Q: What does r2SCAN+rVV10 give for a full inhibitor layer of butylphosphonic acid (bound by BuPO3H2 → BuPO3H2*) on TiN(111) + 1 ML O (next-layer N sites) + 1/3 ML H (on O) (1.62 nm² supercell, coverage of 4.9 molecules/nm²) (remark: some protons have moved)?
A: The θ_vdW is 1, the largest pinhole diameter is 0.2 Å and the mean vertical distance from the surface to the molecules' topmost atoms is 8.9 Å.

Task: estimate the RPBE//rev-vdW-DF2 result for *Si3H8 → *SiH3SiHSiH3 + *H on t-MoSi2(112) (tetragonal phase, Si-terminated) (remark: the reactant is unbound in this method, so this means little).
Answer: Ea from the adsorbed reactant 0.43 eV

Task: estimate the harmonic transition-state theory on r2SCAN+rVV10//rev-vdW-DF2 result for the reaction CH3CHC(CH)CHCHCH* → CHCHCHCCH* + CH3CH* on Si-terminated CoSi2(111) (remark: the same calculation in rev-vdW-DF2 missed its lab check on barriers).
Answer: log10 of the forward rate constant in s⁻¹ at 200 °C 4.7, log10 of the forward rate constant in s⁻¹ at 300 °C 6.2, log10 of the forward rate constant in s⁻¹ at 400 °C 7.3 and base-10 logarithm of the per-site reverse rate constant in s⁻¹ at 300 °C and unit coverages 4.7

Q: What does transition-state theory on r2SCAN+rVV10 give for the reaction [C4H9O3P]H* + MoCl5 → [C4H9O3P]MoCl4* + HCl at a full inhibitor layer of butylphosphonic acid (bound by BuPO3H2 + OH* → PC4H10O3* + H2O; 5.6 per nm²) on Cu2O(100) with 5.6 bridging OH per nm² (a model of copper's native oxide) (1.43 nm² cell, gas at 10 Pa) (remark: not checked against measurements; from a constrained structure, not a true saddle; the adsorbed precursor is ionized, so this holds only at about one per cell; the final products' energy is unknown; with estimated vibrations)?
A: The log10(net TOF / s⁻¹) at 250 °C, without competing reactions is -36.7, the log10(net TOF / s⁻¹) at 400 °C, without competing reactions is -28.4 and the log10(net TOF / s⁻¹) at 550 °C, without competing reactions is -23.2.

Task: estimate the LDA result for Al/F co-substituted polar orthorhombic ZrO2, Al at 6.25% of the cation sublattice and F at 3.12% of the anion sublattice (stress-free cell, one SQS of composition Zr30Al2O62F2, uniform +P to -P reversal, polar ↔ spacer layers) (remark: not checked against measurements).
Answer: polarization reversal barrier 44.2 meV per formula unit, relative energy of the reversed state (initial state = 0, dopants not redistributed) 34.1 meV per formula unit and Psp (half the switching charge along c) 48.3 μC cm⁻²

Q: What does r²SCAN give for V_O in low-density a-InGaZnO4 (4.75 g/cm³) (model 2 (168 atoms/cell), Fermi level at EC, reservoir ½O2) (remark: a learned potential made the glass; not checked against measurements)?
A: The formation energy of the most stable site plus percolation barrier for migration, charge +2 is 4.47 eV.

Q: What does r2SCAN+rVV10 give for the etch reaction LaF3(s) + 3 HNMe2(g) → La(NMe2)3(g) + 3 HF(g) of LaF3 bulk phase in P-3c1?
A: The overall energy of reaction per atom etched is 9.14 eV.

Q: What does PBEsol ΔSCF on r2SCAN+rVV10 geometries give for a C atom (bonded to H and 2 C; one of 5 alike) of intact adsorbed PhSH on hydroxylated monoclinic HfO2(-111), with 2.3 terminal OH and 2.3 bridging OH per nm² (coverage 0.76 per nm²) (remark: not checked against measurements)?
A: The core-level C 1s binding-energy shift (relative to C bonded to H and 2 C in gaseous PhSH, 1.39 and 1.39 Å from its heavy neighbours) is -0.68 eV.

Q: What does RPBE//rev-vdW-DF2 give for the dissociation of Rh(hfac)(CO)2* into Rh(CO)2* and hfac* on Rh(111) (hfac: hexafluoroacetylacetonate)?
A: The Ea from the adsorbed reactant is 0.88 eV and the ETS relative to the gas-phase reactant is 0.47 eV.

Q: What does transition-state theory on RPBE//r2SCAN+rVV10 give for the reaction C2H4(g) → C2H4* (addition to dangling bonds; one C atom bonds to each site) at the two atoms of one dimer (bare Ge and bare Ge) on Si(001)-(2×1) with all other surface sites capped by H (2.36 nm² surface cell) (remark: r2SCAN+rVV10 missed its lab check on barriers)?
A: The log₁₀ of the rate of crossing the barrier from the gas, per free site, in s⁻¹, at p = 1 Torr and T = 400 °C is -0.2, the log₁₀ of the rate of crossing the barrier from the gas, per free site, in s⁻¹, at p = 1 Torr and T = 600 °C is 0.3, the log₁₀ of the rate of crossing the barrier from the gas, per free site, in s⁻¹, at p = 1 Torr and T = 800 °C is 0.7 and the log₁₀ of the rate of crossing the barrier from the gas, per free site, in s⁻¹, at p = 1 Torr and T = 1000 °C is 0.9.

Task: estimate the r²SCAN result for an In atom (with a share of the trapped electrons; neighbours O at 2.09, 2.25 and 2.32 Å; H at 2.21 Å; nearest metal In at 2.88 Å; 1.92 Å from the defect) at an O vacancy holding one H (charge -1; as H on metal; the missing O was bonded to 3 In; nearest metals In at 1.9 Å, In at 2.2 Å, In at 2.4 Å, In at 2.5 Å and Ga at 3.6 Å) in amorphous multicomponent oxide with In, Ga and Zn cations in a mole ratio of 5:1:6 (remark: not checked against measurements; a learned potential made the glass; it may ionize in a larger cell; metals trap two of the electrons, and in HSE06 such forms are almost never as stable as charge +1; includes a lasting rearrangement of the glass; without the cell's charged background, about 0.2 eV higher per unit of positive charge; with the core hole its sign may differ).
Answer: initial-state In 1s core-level binding energy shift relative to the In average in the defect-free film 0.59 eV and ΔEB(In 1s, initial state) with respect to the same site in the defect-free cell 0.68 eV

Task: estimate the PBEsol on rescaled r2SCAN geometries result for a freestanding 0.75-nm-diameter nanowire oriented along the [010] direction of Rh1 Si1 in Pnma, no. 62 (modeled as a periodic Rh5Si5 cell of 10 atoms) (remark: not checked against measurements).
Answer: energy per atom relative to the bulk crystal at 0 K 1.127 eV/atom and excess energy per unit nominal surface area at 0 K 2.50 J m-2

Task: estimate the optB88-vdW//rev-vdW-DF2 result for the reaction RuO(Me-amd)* → RuO* + Me-amd* on Ru(10-15) (Me-amd: N,N'-dimethylacetamidinate) (remark: this method puts whole depositions too far uphill).
Answer: ΔE_rxn (species adsorbed separately) -0.38 eV

Q: What does rev-vdW-DF2 on r2SCAN+rVV10 geometries give for one Ar atom in sp²-bonded amorphous BN (in one cell's bottleneck window, ringed by 6 boron and 6 nitrogen atoms, centered 1.79 Å from the nearest atom of the unperturbed matrix, closest approach 2.42 Å between argon and boron) (remark: not checked against measurements; the glass is a bond-switching model)?
A: The overall permeation barrier along the optimal minimum-energy path (MEP) through the glass, referenced to the isolated gas species is 4.26 eV and the migration energy Em (deepest site to the peak of the lowest-barrier path across the glass) is 4.60 eV.

Q: What does DD-PBE0 on HSE06 geometries give for a complex of a substitutional carbon atom and a substitutional sulfur atom (CSi–SSi) in Si (S = 1/2 center, net charge +1, symmetry ~C3v) (remark: sensitive to the k-mesh)?
A: The total net spin on carbon atoms is 0.46 electrons, the total net spin on sulfur atoms is 0.02 electrons and the total net spin on silicon atoms is 0.53 electrons.

Task: estimate the HSE06 + transition-state theory with a kT/h prefactor result for O vacancy near the amorphous SiO2/amorphous InGaZnO4 interface (3.3 Å into the amorphous InGaZnO4 from interface 1, total charge +2, reaction: H in the O vacancy + H on a nearby anion → the vacancy + H2) (remark: one path at one site in one model; not checked against measurements).
Answer: common logarithm of the forward rate coefficient in s⁻¹, with zero-point correction, at 125 °C -3.4, common logarithm of the forward rate coefficient in s⁻¹, with zero-point correction, at 400 °C 3.5, log10 of the reverse-reaction rate per second with zero-point vibrational energy correction, 125 °C 9.7 and log10 of the reverse-reaction rate per second with zero-point vibrational energy correction, 400 °C 11.2